Formula & System & Method & Remark & Result \\
\hline
bare amorphous InGaZnO$_4$ substrate & surface Zn atom (bonded to 3 O, and to N of the adsorbate; 1.6 Å below the adsorbate-free surface's top heavy atom; one of 2 alike) beside intact adsorbed N2H4, coverage 0.86 per nm² & HSE06 ΔSCF on r2SCAN+rVV10 geometries & its lab check passed, but had no case like this; one small patch, and a learned potential made the glass & core-level Zn 2p3/2 binding-energy shift (relative to the substrate's own line) 0.41 eV \\
single cobalt adatom on Ru(0001) whose surface layer is a quarter Si & - & transition-state theory on RPBE with PBEsol's prefactor & not checked against measurements; the added element's arrangement is assumed & rate per path of hopping in the easiest direction (25 °C) 96000 s⁻¹; rate per path of hopping in the easiest direction (100 °C) 3.4e+06 s⁻¹; rate per path of hopping in the easiest direction (250 °C) 2e+08 s⁻¹; rate per path of hopping in the easiest direction (400 °C) 1.9e+09 s⁻¹ \\
Si–Si bond scission by HF$_2$⁻ in water for the silicon model cluster SiHF$_2$–SiH$_3$ & 3 further explicit waters, etchant at 1 mol/L, associative path & PBE0-D3(BJ)/SMD//B3LYP-D4 & this method missed its lab check; in ωB97M-V/SMD it lies below a neighboring minimum, so is no barrier from that side & Gibbs energy of the fourth transition state relative to the separated reactants (2 H transfers, 25 °C) 19.4 kJ/mol \\
amorphous In-Ga mixed oxide with a molar In-to-Ga ratio of 1:5 & O atom (bonded to 2 In and 2 Ga; 3.64 Å from the defect) at an O vacancy (charge 0; the missing O was bonded to 3 Ga; nearest metals Ga at 1.5 Å, Ga at 1.6 Å, Ga at 2.3 Å, In at 3.1 Å and Ga at 3.4 Å) & r²SCAN & such values missed their lab check; a learned potential made the glass; the sign means little, as η is near 1 & quadrupole coupling C_Q of ¹⁷O -1.93 MHz; field-gradient asymmetry η 0.93 \\
Si0.5Ge0.5(100)-(2×1), with one H on each dimer atom & C atom (in C2H6Ga; bonded to 3 H and Ga; one of 2 alike) of reacted GaMe3 (split into C2H6Ga (on Ge) and CH3 (on Si)), coverage 0.82 per nm² & r2SCAN ΔSCF on r2SCAN+rVV10 geometries & its lab check passed, but had no case like this; one random arrangement of the alloy; other products may be lower & core-level C 1s binding energy (from the vacuum level of the adsorbate-free surface, calibrated to one measured line) 288.66 eV \\
free-standing rock-salt (Fm-3m) MgO(110) slab with 10 cation layers & 2×2 cell, with 1 × (O replaced by 2 F) on each face per 50 Å² cell & r2SCAN+rVV10 & not checked against measurements & spacing between cation layers 1 and 2 (counted from the surface, mean of both faces) 1.382 Å; spacing between cation layers 2 and 3 (counted from the surface, mean of both faces) 1.529 Å; spacing between cation layers 3 and 4 (counted from the surface, mean of both faces) 1.465 Å; spacing between cation layers 4 and 5 (counted from the surface, mean of both faces) 1.488 Å; spacing between cation layers 5 and 6 (counted from the surface, mean of both faces) 1.477 Å \\
isolated slab of 6 cation layers cleaved from bulk rutile SnO$_2$ (P42/mnm) along the (101) plane & in-plane lattice relaxed, with areas as cut, bare & r2SCAN+rVV10 & not checked against measurements & mean cation Bader charge in cation layer 1 (counted from the surface, mean of both faces) 2.48 e; mean cation Bader charge in cation layer 2 (counted from the surface, mean of both faces) 2.60 e; mean cation Bader charge in cation layer 3 (counted from the surface, mean of both faces) 2.61 e \\
gas-phase reaction NHCl2 → NHCl + Cl & - & a collision-limit estimate on r2SCAN-D4//PBE0-D3(BJ) & not checked against measurements & log10 of an upper bound on the high-pressure rate constant in s⁻¹ (200 °C) -3.8; log10 of an upper bound on the high-pressure rate constant in s⁻¹ (300 °C) -0.2; log10 of an upper bound on the high-pressure rate constant in s⁻¹ (400 °C) 2.3 \\